At the PET-OMAD-S (machine-learned potential) level, ordered W0.375Mo0.625 in P-4m2 shows a lowest optical phonon frequency at Γ (imaginary shown as negative) of 127.5 cm^-1.
According to PBEsol, AuZr3 in P4/mmm (remark: without LO-TO splitting) has a highest phonon wavenumber at q = 0 (without LO–TO splitting) of 199 cm^-1.
At the PBEsol level, SrVNO2 in P4mm shows a cell volume per atom of 12 A^3/atom.
According to r2SCAN, ScBiSbInO6 in R3 (at 6 GPa) has a calculated lowest direct bandgap of 3.280 eV.
According to HSE06, Pb2Rh in Fm-3m has an ω_max(Γ) of the simulation cell of 135.6 cm^-1.
At the SevenNet-0 (machine-learned potential) level, LiNO3 in R32 shows an E_f of -1.0 eV atom⁻¹. As measured, LiNO3 (R-3c) has a formation enthalpy of -481.58 kJ/mol (298 K).
At the HSE06 level, Ru3Ti2Y in P4/mmm shows an electronic density of states near the Fermi level (within about 0.2 eV) of 0.255 states/eV per atom, a Voigt–Reuss–Hill shear modulus of 94.69 GPa, a Young's modulus (Voigt–Reuss–Hill average) of 243.7 GPa, a c11 of 381.4 GPa, a c12 of 93.57 GPa and a c13 of 102.2 GPa.
According to SevenNet-l3i5 (machine-learned potential), GaAuMg in F-43m has an E_f of -0.4 eV atom⁻¹.